Task: estimate the HSE06, as a correction to r2SCAN result for the (010) surface of Ba2OI2 in Ibam (remark: about 0.5 eV more on a face of like energy).
Answer: HSE06 electron affinity 2.08 eV and HSE06 ionization potential of the most stable surface 6.29 eV

Q: What does HSE06, as a correction to r2SCAN give for the monoclinic CuO8TmW2 (010) surface in P2/c, no. 13 (remark: 4f levels left out)?
A: The HSE06 electron affinity is 3.61 eV and the HSE06 ionization potential of the most stable surface is 6.01 eV.